Calculated properties

crystal & space group & method & atomic volume [Å3/atom] \\
\hline
Zr3Fe2Rh & P4/mmm & SevenNet-l3i5 (machine-learned potential) & 17 \\
Ag$_{2}$HgSeSiTe$_{3}$ & Cm & HSE06 & 30 \\